Ca2BN (space group C2/m) by r2SCAN+rVV10 -> states at the Fermi level 0.29 per eV per atom
orthorhombic Sc5Pd6Al (space group Immm) by r²SCAN -> states at the Fermi level 0.55 per eV per atom
monoclinic VPtGa (space group P21/m) by r²SCAN -> states at the Fermi level 0.44 per eV per atom
monoclinic Sc4Nb2N3S3 (space group C2/c) by r²SCAN -> states at the Fermi level 0.31 per eV per atom
orthorhombic KRhUS3 (space group Cmcm) by r²SCAN -> states at the Fermi level 0.34 per eV per atom
rhombohedral ScNi9In2 (space group R-3m) by r²SCAN -> states at the Fermi level 0.81 per eV per atom
tetragonal YB (space group P4/mmm) by r²SCAN -> states at the Fermi level 0.35 per eV per atom
rhombohedral Y2Pd6B (space group R-3m) by r²SCAN -> states at the Fermi level 0.26 per eV per atom
LaIn2Bi2 (space group Cmcm) by r2SCAN+rVV10 -> states at the Fermi level 0.40 per eV per atom
tetragonal FeRh3Ga2 (space group P4/mmm) by r²SCAN -> states at the Fermi level 0.37 per eV per atom
orthorhombic YCo2Al8 (space group Pbam) by r²SCAN -> states at the Fermi level 0.35 per eV per atom
monoclinic Eu2OCl3 (space group C2/m) by r²SCAN -> states at the Fermi level 1.58 per eV per atom
triclinic Cu2Mo3Se4 (space group P-1) by r²SCAN -> states at the Fermi level 0.41 per eV per atom
Y2Au5Si3 (space group Cmc21) by r²SCAN -> states at the Fermi level 0.23 per eV per atom
cubic In7Sn (space group Fm-3m) by r²SCAN -> states at the Fermi level 0.46 per eV per atom
tetragonal Ti4NbPd3 (space group P4/mmm) by r²SCAN -> states at the Fermi level 0.79 per eV per atom
orthorhombic Gd3Ru2Ge3 (space group Cmcm) by r²SCAN -> states at the Fermi level 0.44 per eV per atom
HfTa2Co9 (space group R-3m) by r²SCAN -> states at the Fermi level 1.15 per eV per atom
CaNiIn6 (space group P4/mmm) by r²SCAN -> states at the Fermi level 0.32 per eV per atom
YHf2Ga9 (space group P4/mmm) by r²SCAN -> states at the Fermi level 0.30 per eV per atom
Ca2MgGa2 (space group C2/m) by r²SCAN -> states at the Fermi level 0.66 per eV per atom
orthorhombic YPdAu2 (space group Fmmm) by r²SCAN -> states at the Fermi level 0.33 per eV per atom
monoclinic SrAu2Al3 (space group C2/m) by r²SCAN -> states at the Fermi level 0.43 per eV per atom
BiCoFeO5 (space group Pbam) by r2SCAN+U -> states at the Fermi level 0.17 per eV per atom
orthorhombic Ba3Ag2Ga9 (space group Immm) by r²SCAN -> states at the Fermi level 0.30 per eV per atom
monoclinic TlAg2F6 (space group P21/c) by r²SCAN -> states at the Fermi level 0.23 per eV per atom
rhombohedral YGa3 (space group R-3m) by r²SCAN -> states at the Fermi level 0.30 per eV per atom
Zr4RhZn (space group I422) by r²SCAN -> states at the Fermi level 0.91 per eV per atom
hexagonal HfIr3B4 (space group P63/m) by r²SCAN -> states at the Fermi level 0.29 per eV per atom
cubic Ru2VGa (space group Fm-3m) by r²SCAN -> states at the Fermi level 0.13 per eV per atom
rhombohedral Y8SbTe4Se3 (space group R-3m) by r2SCAN+rVV10 -> states at the Fermi level 0.43 per eV per atom
hexagonal ReTc2N (space group P-6m2) by r²SCAN -> states at the Fermi level 0.44 per eV per atom